PBEsol run on AgCo [R-3m], spins alternating (0001) planes finished: mean density of states in a window of roughly ±0.4 eV centred on EF = 1.205 states/eV per atom, largest local spin magnetic moment μ_spin = 1.762 μB, ΔE vs. the FM-initialized calculation = 30.13 meV per Co atom
PBEsol run on AuFe3Ni8 [Pmmm] finished: mean density of states in a window of roughly ±0.4 eV centred on EF = 0.915 states/eV per atom, degree of spin polarisation around EF = -61.76 %, largest local spin magnetic moment μ_spin = 2.911 μB
SCAN run on Mo3S8Ti [P-6m2] finished: mean density of states in a window of roughly ±0.4 eV centred on EF = 0.113 states/eV per atom
GFN1-xTB (tight binding) run on Ti3NbO8 [P2/m], +1.5% biaxial strain in the (100) plane finished: mean density of states in a window of roughly ±0.4 eV centred on EF = 0.343 states/eV per atom, E(ε) − E(0) = 3.160 meV per atom, avg. in-plane stress (+ = tension) = 3.521 GPa